Calculated properties

InAl$_2$P$_2$As (space group P3m1)
functional: PET-OMat-S (machine-learned potential)
compression modulus: 68 GPa

W2ZnAl (space group P4/mmm)
functional: SevenNet-l3i5 (machine-learned potential)
compression modulus: 205 GPa

Cs$_2$AgSbCl$_6$ (space group P4/mmm), P4/mmm order with 67% unlike pairs
functional: GGA-PBEsol
mass density: 3.956 g/cm^3
average nearest-neighbor distance: 2.846 Å

VOCl, atomically thin sheet
functional: GGA-PBEsol
vacuum work function: 5.21 eV

MnCoFe$_6$ (space group Pmm2), at 16 GPa
functional: GGA-PBEsol
calculated band gap E$_g$: 0.00 eV

Ce$_2$TeS (space group P4/mmm)
functional: PET-OMat-S (machine-learned potential)
compression modulus: 46 GPa

In2GaS3 (space group P-3m1)
functional: GGA-PBEsol
volume per atom: 20.5 A^3/atom

Au$_2$CuSn (space group C2/m), at 0.5 GPa
functional: PBE+SOC
density of electronic states g(E) within roughly 0.2 eV on either side of the Fermi level: 0.278 states/eV per atom
avg. Fermi velocity v$_F$: 8.858 10⁵ m/s